Calculated properties

Within r2SCAN+rVV10, an unsupported 12-cation-layer (011) slab cleaved from ferroelectric o-Hf0.5Zr0.5O2 (Pca21) (polar axis along c, alternating Hf and Zr planes, 3 H2O adsorbed on each surface and 1 H⁺ transferred from the positive to the negative surface per 37 Å² cell) (remark: not checked against measurements) is found to have an avg. H2O–cation bond length (H2O bound to 1 cation, positive polar face) of 2.16 angstrom and a mean Bader charge of H2O ligands bound to 1 cation on the face at the positive end of the polarization of 0.01 e. a free-standing (-101) film of 8 cation layers cut from monoclinic (P21/c) ZrO2 (with 2 H2O taken up on each face per 35 Å² cell) was studied in r2SCAN+rVV10 (remark: not checked against measurements), where its mean cation–H2O bond distance for 1-fold coordinated H2O at the surface equals 2.29 angstrom and its average Bader charge of surface H2O bonded to 1 cation equals 0.01 e. Within r2SCAN+rVV10, a free-standing (111) film of 5 cation layers cut from monoclinic (P21/c) HfO2 (with 4 HF taken up on each face per 49 Å² cell) (remark: not checked against measurements) is found to have a mean cation–H2O bond distance for 1-fold coordinated H2O at the surface of 2.17 angstrom and an average Bader charge of surface H2O bonded to 1 cation of 0.06 e. Within r2SCAN+rVV10, a substrate-free alpha-Al2O3 film (R-3c corundum) with (10-10) orientation and 12 layers of cations (HF adsorbed on both surfaces at 6 per 62 Å² each, indexed to lattice parameters 4.8, 4.8 and 13.0 Å) (remark: not checked against measurements) is found to have a mean cation–H2O bond distance for 1-fold coordinated H2O at the surface of 1.87 angstrom and an average Bader charge of surface H2O bonded to 1 cation of 0.00 e. a substrate-free (100) film of beta-Ga2O3 (C2/m) made up of 6 cationic layers (12.2 × 3.0 × 5.8 Å cell setting, 2×1 lateral supercell, uptake of 2 H2O per 35 Å² of each surface) was studied in r2SCAN+rVV10 (remark: not checked against measurements; sensitive to the arrangement of H), where its average bond length of H2O bonded to 1 cation on the surface with the higher vacuum level equals 2.11 angstrom and its average H2O Bader charge on the termination with the higher vacuum level (species bound to 1 cation) equals 0.04 e. Within r2SCAN+rVV10, a (100) slab in vacuum with 8 cation layers cleaved from bulk rock-salt MgO (space group Fm-3m) (2×2 slab model with a 35 Å² cross section, 2 HF added to each of its two faces) (remark: not checked against measurements) is found to have a mean cation–H2O bond distance for 1-fold coordinated H2O at the surface of 2.03 angstrom and an average Bader charge of surface H2O bonded to 1 cation of -0.02 e.